Simulation summary

| formula | symmetry | theory | result |
|---|---|---|---|
| BaRh2Al9 | P6/mmm | r2SCAN meta-GGA | plasma energy ħω_p 3.43 eV; rms Fermi velocity ⟨v_F²⟩^(1/2) 8.36 ×10⁵ m/s; bulk resistivity × electron mean free path 35.6 ×10⁻¹⁶ Ω m²; minimum unscreened plasma frequency 2.93 eV; highest plasma frequency ω_p in any direction 4.25 eV; ρ_0λ along the best axis 25.1 ×10⁻¹⁶ Ω m² |
| K3Ba2AmO6 | C2/m | r2SCAN meta-GGA | V_zz at the Ba nucleus 18.3 ×10²¹ V/m²; quadrupole asymmetry parameter for barium 0.13; absolute value of the nuclear quadrupole coupling constant of barium 105 MHz; highest NQR transition frequency for Ba 52.4 MHz |